Relaxed structures from a DFT study of the etch step (*O)3SiCl + HF(g) + NH3(g) → (*O)2SiClF + *OH + NH3(g) (HF breaking the Si-O back bond, with NH3 as the proton's relay) on α-cristobalite SiO2(101) with 4.9 Cl per nm²

They can include metastable forms, forms that only their symmetry keeps from distorting, and reference structures, such as a clean host or a free molecule. Many lattices were held, and may come from another functional. Learned potentials proposed many of the starting structures, and made any amorphous part.

A slab (8 Cl, 1 F, 12 H, 1 N, 56 O and 32 Si atoms), relaxed in r2SCAN+rVV10 with the first 40 atoms held:
110
Lattice="12.8567 0 0 -2.0524 12.6918 0 0 0 25" pbc="T T F"
H 7.08 2.814 6
H 3.353 5.987 6
H -0.375 9.16 6
H 8.755 12.333 6
H 1.73 0.184 6.474
H 10.859 3.357 6.474
H 7.132 6.53 6.474
H 3.405 9.703 6.474
O 5.86 1.102 7.332
O 2.133 4.275 7.332
O 11.262 7.448 7.332
O 7.535 10.621 7.332
Si 6.589 2.542 7.355
Si 2.862 5.715 7.355
Si -0.866 8.888 7.355
Si 8.264 12.061 7.355
Si 2.254 0.295 7.843
O 9.267 0.518 7.774
Si 11.383 3.467 7.843
O 5.539 3.691 7.774
Si 7.656 6.64 7.843
O 1.812 6.864 7.774
Si 3.929 9.813 7.843
O 10.941 10.037 7.774
O 0 2.816 7.898
O 9.129 5.989 7.898
O 5.402 9.162 7.898
O 1.675 12.335 7.898
Si 5.232 0.017 8.345
O 2.383 1.84 8.29
Si 1.505 3.19 8.345
O 11.512 5.013 8.29
Si 10.634 6.363 8.345
O 7.785 8.186 8.29
Si 6.907 9.536 8.345
O 4.058 11.358 8.29
O 7.806 2.577 8.414
O 4.078 5.75 8.414
O 0.351 8.923 8.414
O 9.481 12.096 8.414
Si 9.103 1.718 8.847
Si 5.377 4.892 8.843
Si 1.649 8.065 8.841
Si 10.779 11.238 8.841
O 10.409 2.673 8.867
O 6.68 5.849 8.869
O 2.954 9.02 8.869
O -0.774 12.194 8.869
O 5.266 0.647 9.832
O 1.544 3.819 9.836
O 10.671 7.002 9.833
O 6.928 10.164 9.836
O 8.902 1.121 10.329
O 5.177 4.291 10.327
O 1.448 7.454 10.32
O 10.579 10.624 10.318
Si 4.798 0.358 11.348
Si 1.066 3.529 11.349
O 9.504 5.217 11.313
Si 10.186 6.68 11.339
O 0.372 2.074 11.377
O 5.735 8.432 11.378
Si 6.448 9.883 11.352
O 2.007 11.614 11.374
O 11.073 0.611 11.751
Si 9.581 1.237 11.794
O 3.747 1.501 11.798
O 7.341 3.804 11.769
Si 5.86 4.432 11.786
O 0.009 4.658 11.806
O 3.596 6.938 11.78
Si 2.121 7.6 11.78
O 9.12 7.795 11.821
O -0.122 10.106 11.77
Si -1.603 10.755 11.78
O 5.388 10.996 11.826
O 9.71 2.782 12.248
O 5.993 5.98 12.231
O 2.273 9.15 12.204
O -1.461 12.303 12.216
O 6.055 0.419 12.347
Si 12.549 0.944 12.304
Si 8.829 4.125 12.3
Si 5.076 7.3 12.309
O 7.72 9.93 12.345
Si 1.357 10.472 12.304
O 2.322 3.606 12.362
O 11.438 6.755 12.359
O 8.693 0.389 12.822
Si 3.599 2.736 12.823
O 4.909 3.67 12.842
Si -0.138 5.898 12.833
O 1.183 6.821 12.832
Si 8.985 9.056 12.827
O 10.321 9.956 12.82
Si 5.266 12.25 12.858
Cl 12.464 1.573 14.224
Cl 8.854 4.924 14.161
Cl 4.986 7.913 14.239
Cl 1.267 11.092 14.226
F 7.187 2.253 14.323
Cl 3.302 2.066 14.711
Cl -0.39 5.244 14.723
Cl 8.695 8.453 14.73
Cl 4.958 11.578 14.73
H 6.734 2.931 14.897
H 6.077 4.914 15.295
N 6.026 4.006 15.748
H 5.044 3.771 15.85
H 6.423 4.107 16.675

A slab (8 Cl, 1 F, 12 H, 1 N, 56 O and 32 Si atoms), relaxed in r2SCAN+rVV10 with the first 40 atoms held:
110
Lattice="12.8567 0 0 -2.0524 12.6918 0 0 0 25" pbc="T T F"
H 7.08 2.814 6
H 3.353 5.987 6
H -0.375 9.16 6
H 8.755 12.333 6
H 1.73 0.184 6.474
H 10.859 3.357 6.474
H 7.132 6.53 6.474
H 3.405 9.703 6.474
O 5.86 1.102 7.332
O 2.133 4.275 7.332
O 11.262 7.448 7.332
O 7.535 10.621 7.332
Si 6.589 2.542 7.355
Si 2.862 5.715 7.355
Si -0.866 8.888 7.355
Si 8.264 12.061 7.355
Si 2.254 0.295 7.843
O 9.267 0.518 7.774
Si 11.383 3.467 7.843
O 5.539 3.691 7.774
Si 7.656 6.64 7.843
O 1.812 6.864 7.774
Si 3.929 9.813 7.843
O 10.941 10.037 7.774
O 0 2.816 7.898
O 9.129 5.989 7.898
O 5.402 9.162 7.898
O 1.675 12.335 7.898
Si 5.232 0.017 8.345
O 2.383 1.84 8.29
Si 1.505 3.19 8.345
O 11.512 5.013 8.29
Si 10.634 6.363 8.345
O 7.785 8.186 8.29
Si 6.907 9.536 8.345
O 4.058 11.358 8.29
O 7.806 2.577 8.414
O 4.078 5.75 8.414
O 0.351 8.923 8.414
O 9.481 12.096 8.414
Si 9.102 1.715 8.848
Si 5.378 4.893 8.832
Si 1.65 8.068 8.839
Si 10.779 11.238 8.845
O 10.406 2.677 8.865
O 6.682 5.846 8.87
O 2.954 9.02 8.868
O -0.777 12.198 8.867
O 5.291 0.65 9.831
O 1.54 3.844 9.824
O 10.682 7.015 9.827
O 6.881 10.124 9.845
O 8.903 1.122 10.328
O 5.203 4.262 10.314
O 1.45 7.465 10.321
O 10.594 10.633 10.329
Si 1.067 3.589 11.34
O 9.453 5.321 11.347
Si 10.182 6.77 11.338
Si 4.832 0.397 11.357
O 0.398 2.129 11.412
Si 6.417 10.087 11.404
O 1.972 11.688 11.391
O 11.105 0.642 11.706
O 3.795 1.605 11.734
Si 5.883 4.512 11.75
O 5.673 8.657 11.677
O 5.498 11.344 11.732
Si 9.602 1.242 11.781
O 0.011 4.722 11.788
O 3.619 6.997 11.759
Si 2.14 7.648 11.771
O 9.134 7.908 11.779
O -0.107 10.13 11.787
Si -1.582 10.787 11.788
O 7.338 3.818 11.878
O 9.758 2.83 12.147
O 6.046 6.082 12.058
O 2.293 9.201 12.179
O -1.428 12.344 12.196
Si 12.564 0.971 12.294
O 2.344 3.704 12.33
Si 8.869 4.149 12.269
O 7.78 10.106 12.292
Si 1.373 10.517 12.312
O 6.014 0.466 12.421
O 11.43 6.806 12.365
Si 5.078 7.35 12.366
Si 3.611 2.818 12.763
Si -0.129 5.962 12.82
O 1.193 6.88 12.828
Si 8.973 9.167 12.793
O 8.756 0.504 12.9
O 4.928 3.779 12.857
O 10.348 10.011 12.853
Si 5.271 12.389 13.093
Cl 12.443 1.571 14.226
Cl 8.931 4.816 14.213
Cl 1.292 11.106 14.246
Cl 4.916 7.433 14.389
Cl 5.117 10.753 14.393
F 7.055 0.67 14.532
H 5.795 3.429 14.508
Cl 3.324 2.137 14.659
Cl -0.373 5.286 14.708
Cl 8.594 8.484 14.66
H 6.668 2.03 14.922
N 6.41 3.025 15.227
H 7.258 3.594 15.287
H 5.919 3.008 16.116

A slab (8 Cl, 1 F, 12 H, 1 N, 56 O and 32 Si atoms), relaxed in r2SCAN+rVV10 with the first 40 atoms held:
110
Lattice="12.8567 0 0 -2.0524 12.6918 0 0 0 25" pbc="T T F"
H 7.08 2.814 6
H 3.353 5.987 6
H -0.375 9.16 6
H 8.755 12.333 6
H 1.73 0.184 6.474
H 10.859 3.357 6.474
H 7.132 6.53 6.474
H 3.405 9.703 6.474
O 5.86 1.102 7.332
O 2.133 4.275 7.332
O 11.262 7.448 7.332
O 7.535 10.621 7.332
Si 6.589 2.542 7.355
Si 2.862 5.715 7.355
Si -0.866 8.888 7.355
Si 8.264 12.061 7.355
Si 2.254 0.295 7.843
O 9.267 0.518 7.774
Si 11.383 3.467 7.843
O 5.539 3.691 7.774
Si 7.656 6.64 7.843
O 1.812 6.864 7.774
Si 3.929 9.813 7.843
O 10.941 10.037 7.774
O 0 2.816 7.898
O 9.129 5.989 7.898
O 5.402 9.162 7.898
O 1.675 12.335 7.898
Si 5.232 0.017 8.345
O 2.383 1.84 8.29
Si 1.505 3.19 8.345
O 11.512 5.013 8.29
Si 10.634 6.363 8.345
O 7.785 8.186 8.29
Si 6.907 9.536 8.345
O 4.058 11.358 8.29
O 7.806 2.577 8.414
O 4.078 5.75 8.414
O 0.351 8.923 8.414
O 9.481 12.096 8.414
Si 9.102 1.715 8.849
Si 5.379 4.897 8.834
Si 1.649 8.067 8.842
Si 10.775 11.238 8.843
O 10.406 2.676 8.865
O 6.685 5.845 8.87
O 2.954 9.018 8.866
O -0.776 12.193 8.866
O 5.27 0.639 9.842
O 1.508 3.793 9.848
O 10.674 6.994 9.835
O 7.007 10.134 9.833
O 8.874 1.124 10.322
O 5.179 4.314 10.328
O 1.442 7.462 10.322
O 10.553 10.638 10.323
Si 0.931 3.569 11.337
Si 10.144 6.768 11.337
Si 4.758 0.466 11.366
O 0.144 2.164 11.403
O 9.371 5.344 11.369
Si 6.48 10.028 11.353
O 5.617 8.655 11.465
O 1.921 11.754 11.456
O 3.715 1.675 11.688
O -0.072 4.769 11.73
O 5.666 11.357 11.654
Si 9.415 1.271 11.838
Si 5.785 4.57 11.797
O 3.559 7.035 11.839
Si 2.074 7.673 11.795
O 9.109 7.926 11.753
O -0.153 10.213 11.769
Si -1.638 10.831 11.784
O 10.896 0.6 11.911
O 7.236 3.86 11.943
O 9.655 2.86 12.159
O 5.961 6.131 12.151
O 2.192 9.225 12.185
O -1.558 12.397 12.175
Si 12.398 0.992 12.342
Si 8.779 4.185 12.3
Si 5.034 7.451 12.349
O 5.955 0.613 12.44
O 2.161 3.64 12.395
O 11.361 6.816 12.397
O 7.703 9.986 12.413
Si 1.317 10.564 12.355
Si 3.504 2.846 12.766
O 4.786 3.835 12.848
Si -0.192 5.963 12.816
O 1.121 6.89 12.834
Si 8.985 9.124 12.837
O 8.373 0.698 12.893
O 10.308 10.04 12.852
Si 5.071 12.201 12.945
F 3.967 11.006 13.259
H 6.526 2.142 13.69
Cl 12.42 1.595 14.278
Cl 8.825 4.803 14.26
Cl 5.003 7.941 14.308
Cl 1.1 11.088 14.298
Cl 3.317 2.087 14.651
N 6.664 2.337 14.692
Cl -0.421 5.232 14.682
Cl 8.748 8.39 14.703
H 7.303 3.132 14.798
H 7.071 1.463 15.092
H 5.75 2.534 15.102
Cl 5.478 12.103 15.091

A slab (8 Cl, 1 F, 12 H, 1 N, 56 O and 32 Si atoms), relaxed in r2SCAN+rVV10 with the first 40 atoms held:
110
Lattice="12.8567 0 0 -2.0524 12.6918 0 0 0 25" pbc="T T F"
H 7.08 2.814 6
H 3.353 5.987 6
H -0.375 9.16 6
H 8.755 12.333 6
H 1.73 0.184 6.474
H 10.859 3.357 6.474
H 7.132 6.53 6.474
H 3.405 9.703 6.474
O 5.86 1.102 7.332
O 2.133 4.275 7.332
O 11.262 7.448 7.332
O 7.535 10.621 7.332
Si 6.589 2.542 7.355
Si 2.862 5.715 7.355
Si -0.866 8.888 7.355
Si 8.264 12.061 7.355
Si 2.254 0.295 7.843
O 9.267 0.518 7.774
Si 11.383 3.467 7.843
O 5.539 3.691 7.774
Si 7.656 6.64 7.843
O 1.812 6.864 7.774
Si 3.929 9.813 7.843
O 10.941 10.037 7.774
O 0 2.816 7.898
O 9.129 5.989 7.898
O 5.402 9.162 7.898
O 1.675 12.335 7.898
Si 5.232 0.017 8.345
O 2.383 1.84 8.29
Si 1.505 3.19 8.345
O 11.512 5.013 8.29
Si 10.634 6.363 8.345
O 7.785 8.186 8.29
Si 6.907 9.536 8.345
O 4.058 11.358 8.29
O 7.806 2.577 8.414
O 4.078 5.75 8.414
O 0.351 8.923 8.414
O 9.481 12.096 8.414
Si 5.378 4.893 8.841
Si 1.651 8.068 8.841
Si 10.783 11.242 8.839
Si 9.097 1.71 8.858
O 10.405 2.669 8.869
O 6.681 5.849 8.868
O 2.955 9.022 8.867
O -0.776 12.202 8.867
O 5.219 0.668 9.811
O 1.531 3.816 9.835
O 10.721 6.974 9.835
O 6.919 10.188 9.835
O 8.883 1.099 10.341
O 5.181 4.3 10.329
O 1.466 7.476 10.33
O 10.623 10.643 10.327
Si 1.02 3.56 11.341
Si 10.256 6.669 11.345
Si 4.886 0.565 11.385
O 0.3 2.119 11.4
O 9.553 5.217 11.375
O 5.912 8.4 11.411
Si 6.622 9.847 11.382
O 0.063 10.352 11.637
O 11.034 0.593 11.748
O 3.661 7.02 11.74
Si -1.48 10.812 11.749
O 2.348 11.736 11.667
Si 9.545 1.227 11.809
O 3.634 1.549 11.761
O 7.331 3.821 11.802
Si 5.84 4.438 11.795
O -0.015 4.718 11.768
Si 2.17 7.647 11.775
O 9.186 7.782 11.781
O 6.199 1.049 12.144
O 5.638 10.912 12.104
O 9.69 2.777 12.239
O 2.322 9.192 12.203
O 7.983 9.953 12.248
O -1.485 12.348 12.24
Si 12.498 0.966 12.314
Si 8.827 4.127 12.31
O 5.994 5.972 12.269
Si 5.135 7.327 12.324
O 2.258 3.672 12.373
O 11.494 6.807 12.374
Si 1.498 10.57 12.359
Si 3.523 2.776 12.804
O 4.856 3.686 12.831
Si -0.084 5.937 12.831
O 1.252 6.838 12.828
Si 9.192 9.038 12.794
O 10.572 9.873 12.789
O 8.705 0.482 12.965
H 6.271 1.45 13.074
Si 5.862 11.845 13.404
F 4.447 12.034 14.077
Cl 12.369 1.586 14.237
Cl 8.778 4.785 14.231
Cl 5.007 7.987 14.233
Cl 1.199 10.966 14.323
N 6.589 2.062 14.619
Cl 3.23 2.093 14.69
Cl -0.338 5.256 14.71
Cl 8.917 8.372 14.676
H 6.245 3.001 14.786
H 7.578 2.058 14.853
Cl 6.923 11.074 14.95
H 6.12 1.448 15.277

A slab (8 Cl, 1 F, 12 H, 1 N, 56 O and 32 Si atoms), relaxed in r2SCAN+rVV10 with the first 40 atoms held:
110
Lattice="12.8567 0 0 -2.0524 12.6918 0 0 0 25" pbc="T T F"
H 7.08 2.814 6
H 3.353 5.987 6
H -0.375 9.16 6
H 8.755 12.333 6
H 1.73 0.184 6.474
H 10.859 3.357 6.474
H 7.132 6.53 6.474
H 3.405 9.703 6.474
O 5.86 1.102 7.332
O 2.133 4.275 7.332
O 11.262 7.448 7.332
O 7.535 10.621 7.332
Si 6.589 2.542 7.355
Si 2.862 5.715 7.355
Si -0.866 8.888 7.355
Si 8.264 12.061 7.355
Si 2.254 0.295 7.843
O 9.267 0.518 7.774
Si 11.383 3.467 7.843
O 5.539 3.691 7.774
Si 7.656 6.64 7.843
O 1.812 6.864 7.774
Si 3.929 9.813 7.843
O 10.941 10.037 7.774
O 0 2.816 7.898
O 9.129 5.989 7.898
O 5.402 9.162 7.898
O 1.675 12.335 7.898
Si 5.232 0.017 8.345
O 2.383 1.84 8.29
Si 1.505 3.19 8.345
O 11.512 5.013 8.29
Si 10.634 6.363 8.345
O 7.785 8.186 8.29
Si 6.907 9.536 8.345
O 4.058 11.358 8.29
O 7.806 2.577 8.414
O 4.078 5.75 8.414
O 0.351 8.923 8.414
O 9.481 12.096 8.414
Si 9.103 1.721 8.843
Si 5.377 4.891 8.845
Si 1.65 8.065 8.842
Si 10.779 11.238 8.84
O 10.41 2.672 8.868
O 6.68 5.848 8.866
O 2.954 9.021 8.868
O -0.775 12.194 8.869
O 5.261 0.65 9.832
O 1.548 3.818 9.836
O 10.669 6.991 9.837
O 6.937 10.172 9.833
O 8.901 1.128 10.33
O 5.177 4.283 10.323
O 1.45 7.453 10.321
O 10.579 10.621 10.317
Si 4.793 0.362 11.349
O 9.526 5.206 11.35
Si 10.196 6.675 11.349
O 5.743 8.422 11.344
Si 6.453 9.871 11.343
O 0.38 2.083 11.387
Si 1.084 3.536 11.354
O 2.002 11.616 11.367
O 11.078 0.62 11.743
O 7.347 3.796 11.744
Si 9.583 1.236 11.789
O 3.751 1.501 11.817
Si 5.864 4.427 11.783
O 0.022 4.664 11.805
O 3.605 6.939 11.771
Si 2.132 7.6 11.779
O 9.126 7.788 11.826
O -0.121 10.102 11.77
Si -1.6 10.749 11.777
O 5.388 10.98 11.822
O 6.008 5.981 12.2
O 2.28 9.154 12.195
O -1.457 12.301 12.207
O 6.061 0.404 12.336
Si 12.558 0.942 12.29
O 9.697 2.769 12.291
Si 8.816 4.12 12.317
Si 5.091 7.297 12.294
O 7.72 9.921 12.345
Si 1.361 10.472 12.3
O 2.335 3.609 12.366
O 11.453 6.765 12.36
O 8.712 0.361 12.816
Si 3.612 2.74 12.849
O 4.922 3.668 12.837
Si -0.125 5.904 12.832
O 1.195 6.826 12.837
Si 8.987 9.05 12.829
O 10.319 9.959 12.819
Si 5.27 12.238 12.842
Cl 12.469 1.547 14.229
Cl 8.778 4.895 14.186
Cl 5.013 7.942 14.209
Cl 1.277 11.094 14.222
F 7.114 2.191 14.283
Cl 3.316 2.091 14.731
Cl -0.393 5.24 14.72
Cl 8.704 8.451 14.734
Cl 4.993 11.571 14.729
H 7.894 2.022 14.881
H 9.934 2.25 15.374
H 9.369 0.738 15.654
N 9.138 1.724 15.722
H 9.023 1.951 16.704

A slab (8 Cl, 1 F, 12 H, 1 N, 56 O and 32 Si atoms), relaxed in r2SCAN+rVV10 with the first 40 atoms held:
110
Lattice="12.8567 0 0 -2.0524 12.6918 0 0 0 25" pbc="T T F"
H 7.08 2.814 6
H 3.353 5.987 6
H -0.375 9.16 6
H 8.755 12.333 6
H 1.73 0.184 6.474
H 10.859 3.357 6.474
H 7.132 6.53 6.474
H 3.405 9.703 6.474
O 5.86 1.102 7.332
O 2.133 4.275 7.332
O 11.262 7.448 7.332
O 7.535 10.621 7.332
Si 6.589 2.542 7.355
Si 2.862 5.715 7.355
Si -0.866 8.888 7.355
Si 8.264 12.061 7.355
Si 2.254 0.295 7.843
O 9.267 0.518 7.774
Si 11.383 3.467 7.843
O 5.539 3.691 7.774
Si 7.656 6.64 7.843
O 1.812 6.864 7.774
Si 3.929 9.813 7.843
O 10.941 10.037 7.774
O 0 2.816 7.898
O 9.129 5.989 7.898
O 5.402 9.162 7.898
O 1.675 12.335 7.898
Si 5.232 0.017 8.345
O 2.383 1.84 8.29
Si 1.505 3.19 8.345
O 11.512 5.013 8.29
Si 10.634 6.363 8.345
O 7.785 8.186 8.29
Si 6.907 9.536 8.345
O 4.058 11.358 8.29
O 7.806 2.577 8.414
O 4.078 5.75 8.414
O 0.351 8.923 8.414
O 9.481 12.096 8.414
Si 9.103 1.719 8.846
Si 5.377 4.891 8.843
Si 1.649 8.065 8.841
Si 10.779 11.238 8.841
O 10.409 2.674 8.867
O 6.68 5.848 8.869
O 2.954 9.02 8.869
O -0.774 12.194 8.869
O 5.267 0.647 9.832
O 1.546 3.82 9.835
O 10.67 6.997 9.835
O 6.931 10.166 9.835
O 8.901 1.123 10.329
O 5.176 4.287 10.327
O 1.448 7.453 10.32
O 10.579 10.623 10.318
Si 1.075 3.532 11.35
O 9.51 5.211 11.325
Si 10.188 6.676 11.343
Si 6.45 9.88 11.349
Si 4.806 0.361 11.351
O 0.387 2.074 11.383
O 5.738 8.429 11.369
O 2.01 11.618 11.379
O 11.082 0.617 11.735
Si 9.587 1.233 11.791
O 3.761 1.508 11.805
O 7.343 3.8 11.764
Si 5.865 4.434 11.782
O 0.015 4.658 11.809
O 3.598 6.938 11.775
Si 2.124 7.6 11.779
O 9.12 7.789 11.824
O -0.119 10.107 11.766
Si -1.601 10.753 11.779
O 5.386 10.989 11.824
O 5.999 5.983 12.219
O 2.276 9.151 12.2
O -1.459 12.301 12.218
O 6.067 0.418 12.345
Si 12.554 0.945 12.301
O 9.708 2.775 12.258
Si 8.827 4.118 12.306
Si 5.08 7.3 12.303
O 7.721 9.926 12.344
Si 1.36 10.473 12.303
O 2.335 3.614 12.358
O 11.443 6.755 12.36
O 8.711 0.366 12.814
Si 3.608 2.744 12.828
Si -0.133 5.899 12.834
O 1.187 6.823 12.834
Si 8.987 9.052 12.827
O 10.324 9.951 12.819
O 4.919 3.679 12.851
Si 5.275 12.243 12.856
Cl 12.457 1.569 14.222
Cl 8.828 4.92 14.167
Cl 4.987 7.914 14.232
Cl 1.265 11.087 14.227
F 7.248 2.195 14.301
Cl 3.308 2.086 14.718
Cl -0.39 5.245 14.725
Cl 8.697 8.452 14.732
Cl 4.965 11.566 14.727
H 6.787 2.81 14.937
H 5.498 4.413 15.289
N 6.074 3.804 15.862
H 6.722 4.388 16.378
H 5.459 3.347 16.527

A slab (8 Cl, 1 F, 12 H, 1 N, 56 O and 32 Si atoms), relaxed in r2SCAN+rVV10 with the first 40 atoms held:
110
Lattice="12.8567 0 0 -2.0524 12.6918 0 0 0 25" pbc="T T F"
H 7.08 2.814 6
H 3.353 5.987 6
H -0.375 9.16 6
H 8.755 12.333 6
H 1.73 0.184 6.474
H 10.859 3.357 6.474
H 7.132 6.53 6.474
H 3.405 9.703 6.474
O 5.86 1.102 7.332
O 2.133 4.275 7.332
O 11.262 7.448 7.332
O 7.535 10.621 7.332
Si 6.589 2.542 7.355
Si 2.862 5.715 7.355
Si -0.866 8.888 7.355
Si 8.264 12.061 7.355
Si 2.254 0.295 7.843
O 9.267 0.518 7.774
Si 11.383 3.467 7.843
O 5.539 3.691 7.774
Si 7.656 6.64 7.843
O 1.812 6.864 7.774
Si 3.929 9.813 7.843
O 10.941 10.037 7.774
O 0 2.816 7.898
O 9.129 5.989 7.898
O 5.402 9.162 7.898
O 1.675 12.335 7.898
Si 5.232 0.017 8.345
O 2.383 1.84 8.29
Si 1.505 3.19 8.345
O 11.512 5.013 8.29
Si 10.634 6.363 8.345
O 7.785 8.186 8.29
Si 6.907 9.536 8.345
O 4.058 11.358 8.29
O 7.806 2.577 8.414
O 4.078 5.75 8.414
O 0.351 8.923 8.414
O 9.481 12.096 8.414
Si 9.106 1.719 8.847
Si 5.376 4.892 8.841
Si 1.649 8.065 8.842
Si 10.778 11.238 8.842
O 10.408 2.676 8.865
O 6.68 5.848 8.869
O 2.954 9.02 8.868
O -0.773 12.192 8.867
O 5.267 0.64 9.84
O 1.539 3.82 9.834
O 10.667 7.008 9.83
O 6.938 10.162 9.835
O 8.921 1.121 10.33
O 5.172 4.279 10.321
O 1.443 7.456 10.32
O 10.574 10.627 10.319
Si 4.755 0.374 11.346
Si 1.038 3.558 11.345
O 9.434 5.287 11.331
Si 10.161 6.73 11.337
Si 6.429 9.893 11.341
O 0.319 2.116 11.388
O 5.702 8.451 11.373
O 1.962 11.633 11.372
O 11.045 0.623 11.829
Si 9.57 1.279 11.809
O 3.712 1.531 11.772
O 7.313 3.78 11.808
Si 5.841 4.439 11.782
O -0.003 4.712 11.776
O 3.574 6.948 11.796
Si 2.101 7.615 11.787
O 9.114 7.875 11.788
O -0.153 10.116 11.799
Si -1.624 10.789 11.786
O 5.367 11.035 11.76
O 9.709 2.839 12.205
O 5.974 5.991 12.197
O 2.258 9.173 12.188
O -1.462 12.343 12.184
Si 12.538 0.976 12.339
Si 8.807 4.163 12.304
Si 5.06 7.312 12.311
Si 1.332 10.485 12.31
O 5.989 0.431 12.39
O 2.299 3.638 12.358
O 11.404 6.784 12.366
O 7.671 9.961 12.369
O 8.593 0.488 12.809
Si 3.564 2.754 12.817
O 4.906 3.655 12.843
Si -0.167 5.927 12.833
O 1.147 6.861 12.841
Si 8.959 9.103 12.833
O 10.276 10.03 12.834
Si 5.234 12.254 12.814
Cl 8.74 4.893 14.185
Cl 4.997 7.924 14.236
Cl 1.277 11.104 14.234
Cl 12.524 1.584 14.254
H 6.432 2.61 14.527
Cl 3.294 2.078 14.7
Cl -0.437 5.238 14.702
Cl 8.688 8.447 14.717
Cl 4.978 11.54 14.686
F 9.452 1.873 15.185
H 8.483 2.004 15.227
N 6.905 2.263 15.356
H 6.409 1.426 15.646
H 6.764 2.962 16.079

A slab (8 Cl, 1 F, 12 H, 1 N, 56 O and 32 Si atoms), relaxed in r2SCAN+rVV10 with the first 40 atoms held:
110
Lattice="12.8567 0 0 -2.0524 12.6918 0 0 0 25" pbc="T T F"
H 7.08 2.814 6
H 3.353 5.987 6
H -0.375 9.16 6
H 8.755 12.333 6
H 1.73 0.184 6.474
H 10.859 3.357 6.474
H 7.132 6.53 6.474
H 3.405 9.703 6.474
O 5.86 1.102 7.332
O 2.133 4.275 7.332
O 11.262 7.448 7.332
O 7.535 10.621 7.332
Si 6.589 2.542 7.355
Si 2.862 5.715 7.355
Si -0.866 8.888 7.355
Si 8.264 12.061 7.355
Si 2.254 0.295 7.843
O 9.267 0.518 7.774
Si 11.383 3.467 7.843
O 5.539 3.691 7.774
Si 7.656 6.64 7.843
O 1.812 6.864 7.774
Si 3.929 9.813 7.843
O 10.941 10.037 7.774
O 0 2.816 7.898
O 9.129 5.989 7.898
O 5.402 9.162 7.898
O 1.675 12.335 7.898
Si 5.232 0.017 8.345
O 2.383 1.84 8.29
Si 1.505 3.19 8.345
O 11.512 5.013 8.29
Si 10.634 6.363 8.345
O 7.785 8.186 8.29
Si 6.907 9.536 8.345
O 4.058 11.358 8.29
O 7.806 2.577 8.414
O 4.078 5.75 8.414
O 0.351 8.923 8.414
O 9.481 12.096 8.414
Si 9.103 1.721 8.843
Si 5.377 4.891 8.845
Si 1.65 8.065 8.842
Si 10.779 11.238 8.84
O 10.41 2.673 8.868
O 6.68 5.848 8.866
O 2.954 9.02 8.869
O -0.775 12.195 8.869
O 5.262 0.65 9.832
O 1.548 3.818 9.836
O 10.669 6.99 9.838
O 6.938 10.171 9.833
O 8.901 1.128 10.33
O 5.177 4.283 10.323
O 1.448 7.453 10.32
O 10.579 10.622 10.317
Si 4.794 0.358 11.348
Si 10.196 6.671 11.349
O 5.747 8.415 11.341
Si 6.454 9.866 11.344
O 0.384 2.079 11.383
Si 1.086 3.533 11.354
O 9.528 5.202 11.35
O 2.007 11.611 11.363
O 11.081 0.618 11.74
O 7.348 3.794 11.742
Si 9.585 1.233 11.789
O 3.75 1.494 11.82
Si 5.864 4.423 11.783
O 0.021 4.658 11.808
O 3.605 6.936 11.766
Si 2.132 7.597 11.778
O 9.127 7.784 11.828
O -0.119 10.101 11.768
Si -1.598 10.747 11.777
O 5.386 10.972 11.825
O 6.006 5.976 12.205
O 2.28 9.149 12.196
O -1.456 12.298 12.211
O 6.064 0.401 12.335
Si 12.56 0.94 12.288
O 9.696 2.765 12.294
Si 8.816 4.117 12.317
Si 5.091 7.293 12.291
O 7.721 9.917 12.346
Si 1.364 10.469 12.297
O 2.338 3.606 12.364
O 11.455 6.761 12.36
O 8.716 0.352 12.814
Si 3.613 2.735 12.849
O 4.925 3.658 12.836
Si -0.124 5.9 12.833
O 1.197 6.821 12.835
Si 8.989 9.047 12.83
O 10.321 9.956 12.819
Si 5.271 12.233 12.841
Cl 12.467 1.552 14.225
Cl 8.775 4.895 14.186
Cl 5.008 7.945 14.204
Cl 1.281 11.095 14.218
F 7.126 2.189 14.273
Cl 3.31 2.092 14.733
Cl -0.392 5.243 14.723
Cl 8.709 8.45 14.736
Cl 4.992 11.573 14.73
H 7.905 2.011 14.873
H 9.432 0.737 15.522
H 9.911 2.303 15.468
N 9.139 1.69 15.713
H 8.98 1.773 16.711
